Calculated properties

crystal  symmetry  system  expt.  method  result
tetragonal AgCd2AlTe4  I-42m  substitutional Ge impurity at the Al site, substituted fraction x = 1/4  -  HSE06 hybrid DFT  calculated maximum gap around the Fermi energy 0.736 eV; calculated highest occupied to lowest unoccupied eigenvalue gap 0.000 eV
orthorhombic CdZn2Te3  Cmc2_1  -  -  HSE06 hybrid DFT  calculated maximum gap around the Fermi energy 1.977 eV; calculated highest occupied to lowest unoccupied eigenvalue gap 1.977 eV
tetragonal AgBiW2O8  I-4  neutral H at an interstitial site, 24 atoms per supercell  -  HSE06 hybrid DFT  calculated maximum gap around the Fermi energy 2.219 eV; calculated highest occupied to lowest unoccupied eigenvalue gap 1.529 eV; total spin magnetic moment of the cell 1 μ_B
orthorhombic NaHCN2  Pbcm  -  -  HSE06 hybrid DFT  calculated maximum gap around the Fermi energy 5.428 eV; calculated highest occupied to lowest unoccupied eigenvalue gap 5.428 eV
rhombohedral GaSb  R-3m  -  GaSb (phase not stated): band gap 0.68 eV (300 K, thermal band gap)  HSE06 hybrid DFT  calculated maximum gap around the Fermi energy 0.557 eV; calculated highest occupied to lowest unoccupied eigenvalue gap 0.557 eV
Ca2Ga2O5  Ima2  Al substituting for Ga (6-fold site), 1 in 8  -  AK13  calculated maximum gap around the Fermi energy 3.955 eV; calculated highest occupied to lowest unoccupied eigenvalue gap 3.955 eV
SrZnC2N4  P21/m  Si substituting for C (site 1 of 2), 1 in 8  -  r2SCAN meta-GGA  calculated maximum gap around the Fermi energy 2.219 eV; calculated highest occupied to lowest unoccupied eigenvalue gap 2.219 eV
Cu2ZnSnS4  I-42m  Ca substituting for Zn, 1 in 4  -  r2SCAN meta-GGA  calculated maximum gap around the Fermi energy 0.406 eV; calculated highest occupied to lowest unoccupied eigenvalue gap 0.406 eV